Computed values

At the r²SCAN+D3(BJ) level, Ga2TeSe (space group No. 156) (remark: doubtful: it includes the strain energy of another functional's geometry) shows a formation energy per atom of -0.5 eV/atom.

According to DFT (PBEsol), AlCuY (space group No. 189) has a formation energy per atom of -0.5 eV/atom.

According to DFT (r2SCAN), Mg3S2Se (space group P3m1) has a formation energy per atom of -1.6 eV/atom.

At the DFT (PBEsol) level, W3TaC2N2 (space group No. 25) shows a formation energy per atom of -0.6 eV/atom.

According to PET-OMat-S (machine-learned potential), Gd3AlC (space group Pm-3m) has a formation energy per atom of -0.4 eV/atom.

At the SCAN level, Al2LuYO6 (space group No. 146) (remark: doubtful: it includes the strain energy of another functional's geometry) shows a formation energy per atom of -3.7 eV/atom.

According to LAK, Pb2OTe (space group No. 115) (remark: doubtful: it includes the strain energy of another functional's geometry) has a formation energy per atom of -0.2 eV/atom.

At the RPBE level, CaCu5-type YCu5 (space group P6/mmm) shows a formation energy per atom of -0.2 eV/atom.

According to LAK, YSc2Al2N5 (space group R3m) (remark: doubtful: it includes the strain energy of another functional's geometry) has a formation energy per atom of -1.6 eV/atom.

At the rev-vdW-DF2 level, W3NbTe8 (space group No. 25) shows a formation energy per atom of -0.1 eV/atom.

At the PET-OMat-S (machine-learned potential) level, SnMgSSe (space group No. 160) shows a formation energy per atom of -0.8 eV/atom.

At the PBE+U level, FeMn2P2O8 (space group No. 14) shows a formation energy per atom of -2.5 eV/atom.